Computed values

crystal & space group & case & functional & result \\
\hline
GaAl2P3 & No. 156 & at 1.5 GPa & DFT (r2SCAN) & lowest optical phonon at the zone centre (negative if imaginary) 86.15 cm⁻¹; mean lattice thermal conductivity at 300 K 55.95 W/(m K); lattice thermal conductivity across the c axis at 300 K 63.81 W/(m K); lattice thermal conductivity along the c axis at 300 K 40.24 W/(m K); mean lattice thermal conductivity at 300 K with a single isotope of each element 57.37 W/(m K) \\
AlPbO3 & No. 162 & - & DFT (r2SCAN) & lowest optical phonon at the zone centre (negative if imaginary) 79.70 cm⁻¹ \\
Nb4C2PS & P-6m2 & - & SevenNet-l3i5 (machine-learned potential) & lowest optical phonon at the zone centre (negative if imaginary) 66.76 cm⁻¹ \\
Ti4InGeN2 & P-6m2 & - & PET-OMat-S (machine-learned potential) & lowest optical phonon at the zone centre (negative if imaginary) 75.24 cm⁻¹ \\